low-cristobalite SiO2(101) carrying 4.9 single silanol (≡Si–OH) sites per nm², etch step (*O)3TiF + H2O(g) → (*O)2TiF(OH)···*OH (H2O adding across the Ti-O back bond; Ti in place of the reacting Si atom), 1.63 nm² supercell / r2SCAN+rVV10 / length of the new Ti-O bond in the product 1.87 Å / length of the new O-H bond in the product 0.98 Å
amorphous Ta2O5 with a surface OH concentration of 4.7 per nm², reaction O-H* + Ti(OiPr)4 → O-Ti(OiPr)3* + iPrOH (first ligand exchange), surface cell area 1.27 nm² / r2SCAN+rVV10 (remark: one patch of a glass that a learned potential made) / length of the new Ti-O bond in the product 1.79 Å